Compound & Space group & Case & Functional & Remark & Result \\
\hline
MgCdZn₂O₄ & Cmmm & - & vdW-DF2 & - & electron effective mass 0.16 electron masses \\
sodium disulfide (NaS) & P6̄m2 & - & hybrid DFT (HSE06) & - & computed band gap 1.9 eV \\
BaPdIn & P6̄m2 & - & PET-MAD-S 1.6 (machine-learned potential) & - & shear modulus (Hill average) 9.68 GPa; Young's modulus (Hill average) 27.15 GPa; elastic constant C11 73.98 GPa; elastic constant C12 66.97 GPa; elastic constant C13 30.38 GPa; elastic constant C33 48.07 GPa \\
In₂AlGaS₄ & P1 & keeping the In₂AlGaSe₄ lattice & DFT (PBEsol) & - & computed smallest direct gap 1.421 eV \\
SrCu₂SiAs & I4mm & - & DFT (PBEsol) & - & lowest optical phonon at the zone centre (negative if imaginary) 68.37 cm⁻¹; resistivity from phonons at 300 K (in the basal plane) 15.17 μΩ cm; resistivity from phonons at 300 K (along c) 18.44 μΩ cm; electron-phonon coupling constant λ 0.261; electrons' mean free path at 300 K 12.24 nm \\
InB₃N₃P & R3m & - & HSE12s & - & computed smallest direct gap 1.189 eV; hole mass (harmonic mean over directions) 0.356 m_e \\
Mo₃S₃Se₂Te & Cm & +0.75% biaxial strain parallel to (001) & rVV10 & - & lowest optical phonon at the zone centre (negative if imaginary) 88.73 cm⁻¹ \\
cesium hydrosulfide (CsHS) & P2₁/m & - & r2SCAN+D4 & without LO-TO splitting & highest zone-center phonon 2661 cm⁻¹ \\
YSc₂AlN₄ & R3̄m & at p = 6 GPa & DFT (PBEsol) & - & lowest optical phonon at the zone centre (negative if imaginary) 146.1 cm⁻¹ \\
Ba₂In₃Si & Amm2 & - & DFT (r2SCAN) & - & density of states within about 0.4 eV of the Fermi level 0.556 states/eV per atom; highest zone-centre vibration of the computed cell 241.6 cm⁻¹ \\
GaBAs₂ & P3m1 & +2.4% biaxial strain parallel to (0001) & DFT (PBEsol) & - & energy relative to the unstrained cell 13.00 meV/atom; mean in-plane stress, positive in tension 4.611 GPa \\
Au₂Si & Fm3̄m & - & hybrid DFT (HSE06) & - & volume 18 Å³ per atom \\
HfTa2Nb3N6 & P-6m2 & - & PET-OMat-S (machine-learned potential) & - & lowest optical phonon at the zone centre (negative if imaginary) 69.03 cm⁻¹ \\
Ta3Mn3Ir3Al2Tl & Imm2 & - & TM & doubtful: the gap is so narrow that the bands may be inverted & electron effective mass 0.33 electron masses \\
BaZnBiBr & R3̄m & - & r2SCAN+SOC & - & volume 35 Å³ per atom \\
Sn₄PbSe₅ & I4/m & at p = 8 GPa & DFT (PBEsol) & - & lattice constant a 9.112 Å; lattice constant c 5.761 Å; density 7.477 g/cm³; mean distance to the nearest neighbour 2.859 Å; shortest distance from Sn to its first shell of neighbours 2.853 Å; longest distance from Sn to its first shell of neighbours 2.882 Å \\